Within RPBE, a 3-atom gold nucleus on the clean RuAl(110) surface (unreacted with the surface) (remark: the same calculation in r2SCAN+rVV10 missed its lab check) is found to have an energy of the heaped or upright form less the flat-lying form of 0.65 eV.

An ordered monolayer of the amine C12H27N (R-NH2 → RNH2*, R = dodecyl) on pristine (110) face of RuO2 (3.4 molecules per nm², 2 per cell) was studied in rev-vdW-DF2 (remark: this kind of calculation missed its lab check; r2SCAN+rVV10's magnetism here may be an artefact; such tilts were far too large; without spin, though the layer may be magnetic), where its mean tilt of the tails from the surface normal equals 55 degrees.

Within rev-vdW-DF2, Ir in place of one Ni atom 0.1 Å below the Ni/Si-terminated NiSi(010) surface (axes b < a < c) is found to have a height of Ir above the clean surface's top atoms of 0.06 Å, a displacement of Ir from the lattice site of 0.15 Å, a distance from Ir to the nearest Si of 2.34 Å, a distance from Ir to the nearest Ni of 2.69 Å, a Bader charge of Ir of -1.34 e and a largest displacement of a host atom of 0.11 Å.

The band of the Si-O stretch of O bonded to Hf and Si (mixed with the O-C stretch of CH2 bonded to C and O; one mode per cell) at the reacting site after the step O-H* + Hf(OEt)4 → O-Hf(OEt)3* + EtOH on α-cristobalite SiO2(101) with 4.9 single silanols per nm² (1.6 nm² cell) was studied in DFT-PBEsol (remark: the product may have lower forms), where its mean length of the stretching bonds equals 1.605 Å.

B on N's site next to Mg on B's site in h-BN (P63/mmc) (at the measured lattice, charge +1, atom: Mg with 5 N at 2.26 to 2.69 Å and 7 B at 2.30 to 2.68 Å, part of the defect) was studied in DFT-r2SCAN (remark: the vacancy's electrons may be shared out unevenly), where its Bader charge of Mg (ground state) equals 1.60 e.

Cu at the CSL interface of Ir(111) with two graphene layers (substituting on the most compressed Ir site, one solute atom per 0.83 nm², matched at 13:16 surface cells, rotated by 13.9°, graphene strained by -0.5% and -0.5%) was studied in r2SCAN+rVV10 (remark: not checked against measurements; an idealized interface, with no sites tried inside the graphene), where its segregation energy from a substitutional site in bulk Ir (negative if bound) equals -0.33 eV.

W substituting for Ni at the Σ3 (111)[1-10] symmetric tilt grain boundary in CsCl-type NiAl (one solute atom per 0.57 nm²) was studied in DFT-PBEsol (remark: not checked against measurements), where its segregation energy from a substitutional site in bulk NiAl (negative if bound) (most stable site) equals -0.38 eV.

A freestanding (10-10) thin film (t = 1.94 nm) of Al3Ir (P6_3/mmc) (16 atomic layers, both faces Al-terminated) was studied in RPBE on rescaled r2SCAN geometries (remark: this method missed its lab check on elements' work functions; partly reconstructed from the ideal cut), where its work function equals 4.17 eV.

Within harmonic transition-state theory on optB88-vdW//rev-vdW-DF2, SiH* → H* + Si* on F-precovered Ru(0001) (11.8 F/nm²) (1.02 nm² cell) (remark: the same calculation in rev-vdW-DF2 missed its lab check on clean surfaces' barriers; only an estimate, as no saddle converged) is found to have a log10 of the backward rate constant in s⁻¹ (300 °C, per site at unit coverages) of 8.0.

Within r2SCAN-D4/SMD//B3LYP-D4, aqueous-phase Si-N cleavage by HF + H3PO4 in Si(NH2)F2-N(SiH3)2 (SiN cluster model) (3 further explicit waters, etchant at 1 mol/L, its parts already together, associative path) (remark: this method missed its lab check; in ωB97M-V/SMD it lies below a neighboring minimum, so is no barrier from that side) is found to have a Gibbs energy of the third transition state relative to the separated reactants (2 H transfers, 25 °C) of -59.3 kJ/mol.

a free-standing (101) slab of polar orthorhombic (Pca21) Hf0.5Zr0.5O2 with 8 cation layers (polar axis c, Hf and Zr in alternate planes, with 2 × (O replaced by 2 F) on each face per 37 Å² cell) was studied in r2SCAN+rVV10 (remark: not checked against measurements; it may have no barrier to the lower form; only metastable; the k-mesh can miss a band edge), where its electron affinity (from the bulk band edge, polarization's positive face) equals 4.17 eV.

Sn on Hf's site next to interstitial Li in monoclinic HfO2 (P21/c) (in its lowest form at each charge) was studied in DFT-HSE06 (remark: not checked against measurements), where its lowest principal value of the elastic dipole (positive if it expands the crystal) (charge -1, Fermi level at the valence band top) equals 19.5 eV, its middle principal value of the elastic dipole (positive if it expands the crystal) (charge -1, Fermi level at the valence band top) equals 22.7 eV and its highest principal value of the elastic dipole (positive if it expands the crystal) (charge -1, Fermi level at the valence band top) equals 23.9 eV.

An O atom (bonded to 4 Zn; 2.79 Å from the defect) at interstitial H (charge -1; as H on metal; nearest metals Zn at 1.7 Å, Ga at 1.7 Å, Zn at 2.7 Å, Zn at 3.0 Å and Zn at 3.1 Å) in a-GaZnO (Ga:Zn = 1:2) was studied in DFT-r2SCAN (remark: such values missed their lab check; a learned potential made the glass; usually not the lowest form at this charge), where its quadrupole coupling C_Q of ¹⁷O equals -1.01 MHz and its field-gradient asymmetry η equals 0.54.

The ligand transfer F* + Al(C2H5)3 → C2H5* + AlF(C2H5)2, which hands C2H5 to a top Zr atom (originally bonded to 6 F) on β-phase ZrF4(100) (1.54 nm² cell) was studied in HSE06-D3(BJ)//r2SCAN+rVV10 (remark: r2SCAN+rVV10 missed its lab check on barriers; a higher saddle may lie on the way; a lower path may exist; the product has a lower form), where its overall barrier (largest rise from any state to a later one, desorption included) equals 2.35 eV.

A recoiling Al atom in AlF3 (α-AlF3 structure, bonded to 6 F, 176-atom cell at 0 K, kicked along [1 -0.81 -0.19 0.09], 38° from pointing at a bonded neighbour, on a line that passes 1.0 Å from the F atom 3.4 Å ahead, one trajectory after a recoil of 42.8 eV) was studied in r2SCAN molecular dynamics, where its potential energy over the perfect crystal's (at 3.22 fs) equals 4.31 eV, its potential energy over the perfect crystal's (at 5.18 fs) equals 9.84 eV, its potential energy over the perfect crystal's (at 7.28 fs) equals 11.51 eV, its potential energy over the perfect crystal's (at 11.25 fs) equals 10.86 eV, its potential energy over the perfect crystal's (at 16.51 fs) equals 17.64 eV and its potential energy over the perfect crystal's (at 23.74 fs) equals 19.13 eV.

Within r2SCAN ΔSCF on r2SCAN+rVV10 geometries, a surface W atom (bonded to H and 10 W, and to C of the adsorbate; level with the adsorbate-free surface's top heavy atom) beside the adsorbed product of the step Cu(acac)2 → Cu(acac)* + acac* on clean (110) surface of tungsten (coverage 0.88 per nm²) (remark: its lab check passed, but had no case like this; the product may have lower forms) is found to have a core-level W 4f7/2 binding energy (from the Fermi level, calibrated to one measured line) of 31.15 eV, a core-level W 4f7/2 binding-energy shift (relative to the substrate's own line) of -0.24 eV, an initial-state part of the W 4f7/2 shift (relative to the substrate's own line) of -0.13 eV and a final-state (screening) part of the W 4f7/2 shift (relative to the substrate's own line) of -0.11 eV.

the pre-reaction complex of the gas-phase protolysis PtClF(CO)2 + HF → PtF2(CO)2 + HCl (singlet) was studied in ωB97M-V//ωB97X-D3(BJ) (remark: not checked against measurements), where its enthalpy at 298 K relative to the separated reactants equals -44.2 kJ/mol.

gaseous In(NH2)(NHtBu)2 (name: amidobis(tert-butylamido)indium) was studied in binary-encounter-Bethe (BEB) theory on Hartree-Fock orbitals with an ωB97M-V threshold (remark: not checked against measurements), where its total electron-impact ionization cross section at 8 eV equals 0.0186 Å², its total electron-impact ionization cross section at 10 eV equals 0.443 Å², its total electron-impact ionization cross section at 12 eV equals 1.24 Å², its total electron-impact ionization cross section at 15 eV equals 3.72 Å², its total electron-impact ionization cross section at 20 eV equals 10.4 Å² and its total electron-impact ionization cross section at 30 eV equals 20.5 Å².

Within RPBE on r2SCAN geometries, palladium diffusion by exchange with a vacancy in molybdenum mononitride (Pnma) (on Mo's site, paired with a vacancy of Mo, axes b < c < a, rich limits set by the pure elements or spontaneous vacancies, ignoring other compounds) (remark: the same calculation in r2SCAN missed its lab check; the perfect host can distort, which makes this less sure; a structure wasn't relaxed in its final electronic state; diffusion in real samples may be far faster) is found to have an activation energy of diffusion with equilibrium vacancies (Mo-rich) of 2.77 eV and an activation energy of diffusion with equilibrium vacancies (N-rich) of 2.33 eV.

a Ga vacancy with added 2 H near the interface of SiO2 on the polar faces of GaN (3.3 Å into the GaN from interface 1, the Ga face, (0001), of GaN against SiO2) was studied in DFT-r2SCAN (remark: one site in one model; the defect moves or rebonds away from this site; not checked against measurements), where its binding energy (positive if bound) relative to 2 free H atoms (Fermi level at the VBM of GaN) equals 8.87 eV.

In-site-doped In2O3 (Ia-3) with [Si]/([Si] + [In]) = 1.56% (4.8×10²⁰ cm⁻³) (periodic array of neutral dopants, site beside 6 O, at the undoped r2SCAN lattice, site symmetry -3, no spin-orbit coupling) was studied in DFT-r2SCAN (remark: not checked against measurements; another form is close in energy, and other methods may prefer it), where its dopant scattering potential for electrons (rms matrix element times cell volume, between states 0.54 Å⁻¹ apart and 0.99 eV from the band edge) equals 8 eV Å³.

the aqueous oxidation of the Si-H bond of Si(OH)-H on an edge of a ten-atom cage cut from silicon and capped with H, as on a (100) face (a cluster model of silicon) by H2O2 with HCl (3 further explicit waters, etchant at 1 mol/L, its parts already together, an alternative to the lowest path found, one-step oxidation) was studied in ωB97M-V/C-PCM//B3LYP-D4 (remark: this method missed its lab check; probably too high, as this functional overestimates saddles with a long O-O bond), where its Gibbs energy barrier at 25 °C (largest rise from the reactants or any minimum reached first) equals 115.2 kJ/mol.

Within PBEsol ΔSCF on r2SCAN+rVV10 geometries, a Ga atom (in CH4GaO; bonded to O and C, and to 2 O of the surface) of the adsorbed product of the step O-GaMe2* + H2O → O-GaMe(OH)* + CH4 (earlier: GaMe3 binds at O-H and loses Me as CH4) on hydroxylated bixbyite In2O3(111), with 3.4 bridging OH per nm² (coverage 0.56 per nm²) (remark: its lab check passed, but had no case like this; its calibration, in a metal, may not carry over; the product may have lower forms) is found to have a core-level Ga 2p3/2 binding energy (from the vacuum level of the adsorbate-free surface, calibrated to one measured line) of 1121.47 eV.

Within B2GP-PLYP-D3(BJ)//ωB97X-D3(BJ), the gas-phase ion-pair formation e⁻ + Ni(allyl)(hfac) → Ni(hfac)⁻ + allyl⁺ + e⁻ (hfac: hexafluoroacetylacetonato) (remark: not checked against measurements; a ground state's spin is unsure; spin-contaminated; an electronic state is unsure) is found to have a thermochemical threshold energy at 0 K of 10.08 eV.

Within DFT-r2SCAN, an O atom (bonded to 4 In; 3.22 Å from the defect) at an O vacancy holding two H (charge +2; as one H on metal and a hydroxyl; the missing O was bonded to 2 In and 2 Zn; nearest metals Zn at 1.9 Å, In at 2.4 Å, Zn at 2.7 Å, In at 2.7 Å and Zn at 3.1 Å) in amorphous In-Zn oxide (In:Zn = 1:2) (remark: not checked against measurements; a learned potential made the glass; without the cell's charged background, about 0.2 eV higher per unit of positive charge; with the core hole its sign may differ) is found to have an initial-state O 1s binding-energy shift (relative to its element's mean in the defect-free film) of 0.00 eV and an initial-state O 1s binding-energy shift (relative to the same atom without the defect) of 0.09 eV.

Within ωB97X-D3(BJ), W(CH3)5F + HF → W(CH3)4F2 + CH4 (gas-phase protonolysis) is found to have a W-C distance (reacting bond in the first reactant) of 2.13 Å, a W-C Mayer bond order (reacting bond in the first reactant) of 1.07, a Hirshfeld charge on the W in the first reactant of 0.69 e, a H-F distance (reacting bond in the second reactant) of 0.93 Å and a H-F Mayer bond order (reacting bond in the second reactant) of 0.97.

The Y_La-Y_La associate in hexagonal lanthanum oxide (P-3m1) (charge +1, spin 1/2, about Cs symmetry, nucleus: La with 7 O at 2.33 to 2.93 Å, 2.93 Å from the atom with the most spin) was studied in r2SCAN on HSE06 geometries (remark: the isotropic part lacks core polarization), where its isotropic ¹³⁹La hyperfine coupling a equals -1.01 MHz and its axial ¹³⁹La hyperfine coupling b (A∥ = a + 2b) equals 2.77 MHz.

Within DFT-r2SCAN, He_i in cobalt aluminide (Pm-3m) (most stable site, He next to 2 Co) (remark: run without spin, though r2SCAN would give the crystal moments; rough, from a coarse k-mesh) is found to have a relaxation volume of 8.6 Å³.

Within DFT-HSE06, the B_Si-F_O associate in hafnium silicate (I4_1/amd) (charge +1, spin 1/2, about Cs symmetry, nucleus: O with 1 B at 1.35 Å and 2 Hf at 2.19 to 2.31 Å, 2.41 Å from the atom with the most spin, mean of 2 alike) is found to have an isotropic ¹⁷O hyperfine coupling a of -4.44 MHz, an axial ¹⁷O hyperfine coupling b (A∥ = a + 2b) of -12.5 MHz, a quadrupole coupling eQVzz/h of ¹⁷O of -3.39 MHz, a field-gradient asymmetry η of 0.51, a net spin on the atom (in its Voronoi cell) of 0.071 electrons and a net s spin on the atom (in its PAW sphere) of 0.001 electrons.

Within TASK, C on Si's site with added H near the interface of SiO2 on 4H-SiC(11-20) (0.9 Å into the 4H-SiC from interface 1) (remark: one site in one model; a metastable level in HSE06; its depth differs with its charge; the same calculation in HSE06 missed its lab check) is found to have a transition level above valence band of 4H-SiC (+1/0) of 1.16 eV and a transition level above valence band of 4H-SiC (0/-1) of 1.15 eV.

Within optB88-vdW//rev-vdW-DF2, the decomposition of adsorbed Si(CH3)2(OC(CF3)(CHC(CF3)(O))) to adsorbed Si(CH3)(OC(CF3)(CHC(CF3)(O))) and adsorbed CH3 on Cu(111) (remark: the same calculation in rev-vdW-DF2 missed its lab check) is found to have an activation barrier from the adsorbed reactant of 1.13 eV.

Within rev-vdW-DF2, a 4-layer GaS stack with AbbA BaaB AbbA BaaB stacking (sites lettered from the bottom, anions in capitals) (remark: not checked against measurements) is found to have a spacing between the facing atomic planes of layers 1 and 2 (from the bottom) of 3.152 Å, a spacing between the facing atomic planes of layers 2 and 3 (from the bottom) of 3.147 Å and a spacing between the facing atomic planes of layers 3 and 4 (from the bottom) of 3.152 Å.